First-principles data

1. V2Cr3 (No. 139): r2SCAN formation energy per atom 0.06 eV per atom
2. Ta3Nb3Mo2WMn3 (Imm2): r²SCAN+rVV10 formation energy per atom -0.04 eV per atom
3. GaY4N5 (No. 44): PBEsol volume per atom 16.4 Å³/atom
4. MoAl2 (P2/m), on the lattice of TiAl2: MS2 electronic density of states near the Fermi level (within about 0.2 eV) 0.731 states/eV per atom